{"formula": "UMgKBr₆", "sg": "P3̄1c, trigonal", "xc": "r²SCAN+U", "electron mass m* in the basal (ab) plane [m0]": 3.8}